WCo₇P₂ (I4/mmm, #139) by r2SCAN -> density 9.73 g/cm³, cohesive energy 4.99 eV/atom, states at Fermi level 0.475 per eV per atom
RbLiS (P4/nmm, #129) by r²SCAN+rVV10 -> density 2.99 g/cm³, energy above competing phases -43 meV/atom, cohesive energy 3.25 eV/atom